Within HSE06+D3, As₄O₂Se₃S (Cm) is found to have a mean atomic volume of 21 Å³ per atom.

Within GGA-PBEsol, a Hf₂ZrC₂N(112̄0) slab (P3̄m1) (d_slab = 6.5 Å) is found to have an average DOS within approximately ±0.2 eV of the Fermi level of 0.472 states/eV per atom.

Within r²SCAN, a (110)-cut slab of Zr₃Te (ca. 10 Å thick, outermost tellurium exchanged for sulfur) is found to have an average DOS within approximately ±0.2 eV of the Fermi level of 1.137 states/eV per atom.

Ge_Si in Cu₂HgSiS₃Te (Cm) (substituted fraction x = 1/4) was studied in r²SCAN, where its substitutional energy equals 0.7 eV.